{"compound": "MnP-type PtSi", "system": "(010) surface, 3.6 Å thin film", "method": "LDA", "E_vac − EF [eV]": 5.13, "observed": "PtSi (Pnma): work function = 4.97 eV"}
{"compound": "ScNbSe4", "space_group": "P2/m", "system": "sheet, 2 layers", "method": "r2SCAN", "E_vac − EF [eV]": 5.85}